DFT results

Formula; Space group; System; Method; Result
SeO2; P42/mbc; -3% biaxial strain in the (001) plane; LDA; lowest optical phonon frequency at Γ (imaginary shown as negative) -74.67 cm-1
Ca-La-Ag compound CaLaAg2; Fm-3m; -; PET-OMAD-S (machine-learned potential); lowest optical phonon frequency at Γ (imaginary shown as negative) 64.99 cm-1
GeIBr2; C2/m; at 2 GPa; optB88-vdW; lowest optical phonon frequency at Γ (imaginary shown as negative) 25.39 cm-1
Sb4S4I3Cl; Cm; on the lattice of Sb4Se4I3Cl; PET-OMat-S+D3(BJ) (machine-learned potential); lowest optical phonon frequency at Γ (imaginary shown as negative) 19.74 cm-1
Rb-Na-Au-Bi compound RbNaAuBi; Ama2; -; HSE06; lowest optical phonon frequency at Γ (imaginary shown as negative) 29.25 cm-1
Fe2Ni3Au; P4/mmm; on the lattice of Fe2Ni3Cu; EAM (force field); lowest optical phonon frequency at Γ (imaginary shown as negative) 74.62 cm-1
AlB4P3As2; R3m; -; SG4; lowest optical phonon frequency at Γ (imaginary shown as negative) 78.94 cm-1
Y2Zn2AsSbO2; P4mm; -; PBEsol; "lowest optical phonon frequency at Γ (imaginary shown as negative) 57.60 cm-1; phonon thermal conductivity perpendicular to the c-axis at 300 K 3.732 W m⁻¹ K⁻¹"
potassium yttrium indium oxide (K2YInO4); P2/m; -; r2SCAN+D3(BJ); "lowest optical phonon frequency at Γ (imaginary shown as negative) 110.7 cm-1; average electronic part of the relative permittivity 3.495; directionally averaged long-wavelength refractive index 1.869"
barium lithium gold arsenide (Ba2LiAuAs2); P-6m2; -; SevenNet-0 (machine-learned potential); lowest optical phonon frequency at Γ (imaginary shown as negative) 53.00 cm-1
GaAl3As2PSb; Pm; -0.5% biaxial strain in the (001) plane; PET-OMAD-S (machine-learned potential); lowest optical phonon frequency at Γ (imaginary shown as negative) 48.20 cm-1
Sr4CdCuP2As2; Pm; -; PBEsol; lowest optical phonon frequency at Γ (imaginary shown as negative) 43.42 cm-1